Calculated properties

## Ga$_2$NP (P3m1), (11$\bar{2}$0)-oriented surface, 5.3 Å film
GGA-PBEsol results
average nearest-neighbor distance: 2.002 Å
geometric slab thickness excluding atomic radii: 4.315 Å
smallest interatomic separation: 1.854 Å

## PdAu$_4$ (C2/m), (001)-oriented surface, 12.0 Å film
GGA-PBEsol results
average nearest-neighbor distance: 2.776 Å
geometric slab thickness excluding atomic radii: 10.50 Å
smallest interatomic separation: 2.753 Å

## monoclinic silver carbonate, (001)-oriented surface, 14.8 Å film
r2SCAN meta-GGA results
average nearest-neighbor distance: 1.578 Å
geometric slab thickness excluding atomic radii: 13.78 Å
smallest interatomic separation: 1.277 Å

## Li$_2$AgIn (F$\bar{4}$3m), (110)-oriented surface, 11.5 Å film
GGA-PBEsol results
average nearest-neighbor distance: 2.738 Å
geometric slab thickness excluding atomic radii: 9.240 Å
smallest interatomic separation: 2.685 Å

## TaV (Cmmm), (100) surface, 8.0 Å film
GGA-PBE results
average nearest-neighbor distance: 2.606 Å
geometric slab thickness excluding atomic radii: 6.193 Å
smallest interatomic separation: 2.536 Å

## FeBiI (Pmn2$_1$), (100)-oriented surface, 9.3 Å film
GGA-PBEsol results
average nearest-neighbor distance: 2.541 Å
geometric slab thickness excluding atomic radii: 7.697 Å
smallest interatomic separation: 2.471 Å

## PtNiGe2 (P21/m), (010) surface, 3.6 Å film
GGA-PBEsol results
average nearest-neighbor distance: 2.415 Å
geometric slab thickness excluding atomic radii: 2.742 Å
smallest interatomic separation: 2.384 Å

## GeBi2Se2Te2 (R3m), sheet, 2 layers
rev-vdW-DF2 results
average nearest-neighbor distance: 2.943 Å
z$_{max}$ − z$_{min}$ of the atomic positions: 24.43 Å
average layer-to-layer distance: 13.56 Å

## Cs2NaFeF6 (Fm-3m), (110) surface, 12.3 Å film
GGA-PBEsol results
average nearest-neighbor distance: 2.191 Å
geometric slab thickness excluding atomic radii: 11.75 Å
smallest interatomic separation: 1.885 Å

## InAlO$_3$ (C2/m), (100)-oriented surface, 6.3 Å film
GGA-PBEsol results
average nearest-neighbor distance: 1.855 Å
geometric slab thickness excluding atomic radii: 4.166 Å
smallest interatomic separation: 1.779 Å

## LaIr2Si2 (I4/mmm), (100) surface, 6.2 Å film
GGA-PBE results
average nearest-neighbor distance: 2.531 Å
geometric slab thickness excluding atomic radii: 4.440 Å
smallest interatomic separation: 2.334 Å

## hcp nickel, (0001)-oriented surface, 15.9 Å film
DFT-LDA results
average nearest-neighbor distance: 2.412 Å
geometric slab thickness excluding atomic radii: 13.86 Å
smallest interatomic separation: 2.406 Å

## GeSb$_2$S$_2$Te$_2$ (R3m), two-dimensional structure, 2 layers
rVV10 results
average nearest-neighbor distance: 2.840 Å
z$_{max}$ − z$_{min}$ of the atomic positions: 24.07 Å
average layer-to-layer distance: 13.41 Å

## indium monotelluride (InTe) (I4/mcm), (101)-oriented surface, 5.4 Å film
GGA-PBEsol results
average nearest-neighbor distance: 2.880 Å
geometric slab thickness excluding atomic radii: 3.494 Å
smallest interatomic separation: 2.795 Å

## IrSn$_2$ (Fm$\bar{3}$m), (111)-oriented surface, 11.0 Å film
GGA-PBEsol results
average nearest-neighbor distance: 2.732 Å
geometric slab thickness excluding atomic radii: 9.198 Å
smallest interatomic separation: 2.708 Å

## iron trigallide (FeGa$_3$) (P4$_2$/mnm), (001)-oriented surface, 9.7 Å film
GGA-PBEsol results
remark: doubtful
average nearest-neighbor distance: 2.379 Å
geometric slab thickness excluding atomic radii: 9.455 Å
smallest interatomic separation: 2.312 Å

## RhWO$_2$S$_2$ (Cmmm), (010)-oriented surface, 16.0 Å film
GGA-PBEsol results
average nearest-neighbor distance: 2.111 Å
geometric slab thickness excluding atomic radii: 15.58 Å
smallest interatomic separation: 2.020 Å

## niobium arsenide (NbAs) (I4$_1$md), (110)-oriented surface, 4.9 Å film
GGA-PBEsol results
average nearest-neighbor distance: 2.586 Å
geometric slab thickness excluding atomic radii: 3.981 Å
smallest interatomic separation: 2.565 Å

## BaPb3 (R-3m), (0001) surface, 5.7 Å film
DFT-LDA results
average nearest-neighbor distance: 3.268 Å
geometric slab thickness excluding atomic radii: 3.547 Å
smallest interatomic separation: 3.144 Å

## ZrSi2 (Fddd), (001) surface, 11.2 Å film
GGA-PBEsol results
average nearest-neighbor distance: 2.568 Å
geometric slab thickness excluding atomic radii: 8.929 Å
smallest interatomic separation: 2.487 Å

## WC-type niobium nitride, (11$\bar{2}$0)-oriented surface, 7.4 Å film
GGA-PBE results
average nearest-neighbor distance: 2.148 Å
geometric slab thickness excluding atomic radii: 5.730 Å
smallest interatomic separation: 2.057 Å

## rock-salt potassium chloride, (110)-oriented surface, 8.8 Å film
r2SCAN meta-GGA results
average nearest-neighbor distance: 3.062 Å
geometric slab thickness excluding atomic radii: 6.590 Å
smallest interatomic separation: 3.054 Å

## In4NP3 (R3m), (11-20) surface, 6.1 Å film
GGA-PBE results
average nearest-neighbor distance: 2.397 Å
geometric slab thickness excluding atomic radii: 4.762 Å
smallest interatomic separation: 2.097 Å

## Ti$_5$NbN$_6$ (C2/m), (100)-oriented surface, 19.1 Å film
GGA-PBEsol results
average nearest-neighbor distance: 2.079 Å
geometric slab thickness excluding atomic radii: 17.19 Å
smallest interatomic separation: 1.999 Å

## Sn$_2$SSe$_3$ (Pm), two-dimensional structure, 2 layers
PBE+D3(BJ) results
average nearest-neighbor distance: 2.665 Å
z$_{max}$ − z$_{min}$ of the atomic positions: 9.205 Å
average layer-to-layer distance: 5.982 Å

## AlBAs$_2$ (C2/m), (110)-oriented surface, 3.5 Å film
GGA-PBE results
average nearest-neighbor distance: 2.017 Å
geometric slab thickness excluding atomic radii: 2.117 Å
smallest interatomic separation: 1.939 Å

## TiNiSi$_2$ (Pmn2$_1$), (100)-oriented surface, 3.8 Å film
GGA-PBEsol results
average nearest-neighbor distance: 2.357 Å
geometric slab thickness excluding atomic radii: 2.259 Å
smallest interatomic separation: 2.271 Å

## PdAg$_2$, (001) thin film, about 9 Å thick ({110} on the underlying cubic axes), with Au for the outermost Ag
GGA-PBE results
average nearest-neighbor distance: 2.820 Å
z$_{max}$ − z$_{min}$ of the atomic positions: 7.077 Å
nearest-neighbour separation between a substitutional atom and the host film: 2.817 Å

## zinc tin antimonide (ZnSnSb$_2$) (R3m), (11$\bar{2}$0)-oriented surface, 4.4 Å film
GGA-PBEsol results
average nearest-neighbor distance: 2.657 Å
geometric slab thickness excluding atomic radii: 3.020 Å
smallest interatomic separation: 2.591 Å

## GeSiO$_4$ (P2$_1$), (001)-oriented surface, 14.3 Å film
GGA-PBE results
average nearest-neighbor distance: 1.667 Å
geometric slab thickness excluding atomic radii: 13.94 Å
smallest interatomic separation: 1.634 Å

## PdNiGeSi (Pmn2$_1$), (100)-oriented surface, 5.0 Å film
GGA-PBE results
average nearest-neighbor distance: 2.341 Å
geometric slab thickness excluding atomic radii: 3.371 Å
smallest interatomic separation: 2.260 Å

## Pt2GeSi (P21/m), (010) surface, 5.5 Å film
GGA-PBE results
average nearest-neighbor distance: 2.426 Å
geometric slab thickness excluding atomic radii: 3.898 Å
smallest interatomic separation: 2.377 Å